Computed values

Crystal & Case & Method & R(Al-Cl) in the transition-state geometry, bond broken [angstrom] & Lower-bound estimate of the transition structure's imaginary frequency [1/cm] \\
\hline
W(110) clean surface & reaction AlCl3 → AlCl2* + Cl* (dissociative adsorption), 1.13 nm² slab cell & r2SCAN+rVV10 & 2.31 & 39 \\